crystal, space group, system, functional, remark, result, measured
Au adsorbed on free-standing single-layer 2H-WTe2, -, -, r2SCAN+rVV10 + SOC, such values missed their lab check, (0/+) charge transition level above the VBM -0.21 eV; (0/+) charge transition level below the CBM 1.06 eV; absolute (+1/0) transition level (vacuum level = 0) -4.79 eV; (-/0) charge transition level above the VBM 0.73 eV; (-/0) charge transition level below the CBM 0.13 eV; absolute (0/-1) transition level (vacuum level = 0) -3.86 eV, -
gallium arsenide (GaAs), -, "Cu_Ga defect, charge-state-specific ground-state geometry", hybrid DFT (HSE06), -, "(-/0) charge transition level above the VBM 0.16 eV; shift per unit pressure of the (0/-1) defect level measured from the valence band edge, ET − EV -1 meV/GPa; pressure coefficient of EC − ε(0/-1) 118 meV/GPa", "GaAs (F-43m): defect level above the valence band 0.14 eV (for Cu, acceptor, one of five levels)"
gallium nitride (GaN), -, Mo_Ga defect, r2SCAN with HSE06 band edges, less sure for a partly filled d or f shell; the host's gap may be too narrow, (+/2+) charge transition level above the VBM 1.40 eV; (+/2+) charge transition level below the CBM 1.81 eV, -
corundum (Al2O3), -, "Pd_Al defect, total spin moment of 1 μB in the 0 charge state and 2 μB in the -1 charge state", HISS, this method missed its lab check, (-/0) charge transition level above the VBM 3.97 eV; (-/0) charge transition level below the CBM 5.47 eV, -
zincblende AlP, No. 216, Cr_Al defect, r2SCAN with HSE06 band edges, less sure for a partly filled d or f shell; this method missed its lab check, (0/+) charge transition level above the VBM 0.85 eV; (0/+) charge transition level below the CBM 1.43 eV; (-/0) charge transition level above the VBM 1.66 eV; (-/0) charge transition level below the CBM 0.62 eV, -
indium nitride (InN), -, Fe_In defect, r2SCAN with HSE06 band edges, an unsure finite-size correction; less sure for a partly filled d or f shell; a charge may not be stable; this method missed its lab check, (2+/3+) charge transition level above the VBM 0.09 eV; (2+/3+) charge transition level below the CBM 0.59 eV; (+/2+) charge transition level above the VBM 0.19 eV; (+/2+) charge transition level below the CBM 0.49 eV, -
wurtzite AlN, P63mc, "interstitial C, net spin 2 μB at charge 0 and 1 μB at charge -1, in a metastable form at charge 0", DD-r2SCAN, the spin is unsure, (-/0) charge transition level above the VBM 4.16 eV; (-/0) charge transition level below the CBM 2.48 eV, -
monoclinic Al7BN8, No. 8, "Mg_Al defect, alloy with ordered site occupancy, 4b crystallographic site with 4 adjacent nitrogen atoms, 1.90 Å away on average", r2SCAN with HSE06 band edges, the host's gap may be too narrow; this method missed its lab check, (-/2+) charge transition level above the VBM 1.12 eV; (-/2+) charge transition level below the CBM 3.97 eV, -